First-principles data

HSE06 on r2SCAN geometries gives an In atom (neighbours O at 2.05, 2.10, 2.11, 2.25, 2.33 and 2.64 Å; nearest metal Zn at 3.12 Å; 3.57 Å from the defect) at interstitial H (charge 0; as H on metal; nearest metals Zn at 1.7 Å, Zn at 2.7 Å, Zn at 2.8 Å, Ga at 2.9 Å and Zn at 3.0 Å) in am-InGaZnO$_4$ (remark: a learned potential made the glass; this method's Ga and In couplings were 30 to 70% too small in two measured radicals; the isotropic part lacks core polarization; this form is never the stable one in HSE06) an isotropic hyperfine interaction with the indium-115 nucleus of -19.7 MHz, a principal hyperfine parameter A$_{ii}$ of ¹¹⁵In (smallest in magnitude) of -19.6 MHz, a ¹¹⁵In A-tensor principal value (middle by absolute value) of -19.8 MHz and a strongest principal hyperfine coupling to the indium-115 nucleus of -19.8 MHz.